[HSE06 on r2SCAN geometries] amorphous multicomponent oxide with In, Ga and Zn cations in a mole ratio of 3:1:2, H on metal at an O vacancy holding one H (charge +1) (remark: such values missed their lab check, which had only other elements; a learned potential made the glass; some sites aren't minima in HSE06; some sites include a lasting rearrangement of the glass): mean magnitude of the ²H quadrupolar coupling constant C_Q over 21 sites = 0.051 MHz, ²H nuclear quadrupole coupling constant C_Q (absolute value, minimum over 21 sites) = 0.032 MHz, ²H nuclear quadrupole coupling constant C_Q (absolute value, maximum over 21 sites) = 0.074 MHz, 1σ spread in the magnitude of C_Q(²H) across 21 sites = 0.012 MHz
[r2SCAN ΔSCF on r2SCAN+rVV10 geometries] α-quartz SiO2(10-10) bearing 7.6 vicinal Si-OH per nm², Cl atom (bonded to Al; accepting an H bond from O; one of 2 alike) of intact adsorbed AlCl3, adsorbate coverage of 0.76 per nm² (remark: not checked against measurements): chemical shift ΔE_b of the chlorine 2p3/2 binding energy relative to chlorine bonded to aluminum in AlCl3 vapour = -1.38 eV, initial-state contribution to the Cl 2p3/2 core-level shift relative to Cl bonded to Al in gas-phase AlCl3 = -0.62 eV, final-state contribution to the Cl 2p3/2 core-level shift relative to Cl bonded to Al in gas-phase AlCl3 = -0.76 eV
[LAK on r2SCAN geometries] gallium zinc oxide (amorphous, 2 Ga per 1 Zn), O atom (bonded to 3 Ga; 3.33 Å from the defect) at an O vacancy (charge +2; the missing O was bonded to 2 Ga and 2 Zn; nearest metals Ga at 2.1 Å, Zn at 2.2 Å, Ga at 2.4 Å, Ga at 3.5 Å and Zn at 3.5 Å) (remark: such values missed their lab check; a learned potential made the glass; includes a lasting rearrangement of the glass): C_Q(¹⁷O) = 5.58 MHz
[r²SCAN] one additional Cl atom incorporated in an amorphous Ru80P20 matrix, one cell, most favorable site, Ru–2.31/2.34/2.38/2.47/2.56/2.79 Å (remark: a most stable site has a host atom moved to another place, and a lower one may have been missed; a learned potential made the glass): vibrational frequency ν_min of Cl (lowest of 3 modes, fixed host) = 195 cm^-1, middle of the three Cl normal-mode frequencies in a rigid host = 261 cm^-1, highest of the three local vibrational mode (LVM) frequencies of Cl in the frozen host = 306 cm^-1
[HSE06 on r2SCAN+rVV10 geometries] free-standing (001) slab of tetragonal (P42/nmc) HfO2 with 6 cation layers, planes indexed in a 3.6 Å × 3.6 Å × 5.2 Å cell, 3 O → 2 N exchanges at a coverage of 1 per 25 Å² cell on each face (remark: not checked against measurements; the film left that phase as it relaxed, and what it became depends on the search; the bare film is only metastable): formation energy from the clean slab per 2 N substituted for 3 O (NH3 consumed, H2O released, negative if exothermic) = 4.665 eV
[PBE0-D3(BJ)/SMD//B3LYP-D4] aqueous reaction in which F⁻ breaks the Ge-Ge bond of the Ge model cluster Ge(GeH3)(OH)2-GeH3, 1 M etchant, no further explicit water, associative path (remark: this method missed its lab check; with so few waters the separated reactants lie too high, so the etchant seems too reactive): Gibbs free energy change from the separated reactants to the product complex at 25 °C = -1.0 kJ/mol
[rev-vdW-DF2] the reaction Hf(CH3)Cp2* → HfCp2* + CH3* on Hf/N-terminated HfN(100) (remark: this method missed its lab check; the saddle has no imaginary mode on a rigid slab): reaction barrier measured from the adsorbed reactant = 0.49 eV
[DFT-LDA] ZrO2:(Al,Ta) in the polar Pca2₁ phase, on 6.25% and 6.25% of cation sites respectively, (001) film with ε_xx = ε_yy = -2% in the film plane, one Zr28Al2Ta2O64 SQS supercell, all polar units switched together via the tetragonal phase (remark: the same calculation in r2SCAN+rVV10 missed its lab check; real films switch at far lower fields): intrinsic coercive field for forward switching, from the steepest slope of the energy path = 8.6 MV/cm, E_c,int from the path's maximum slope, backward direction = 10.3 MV/cm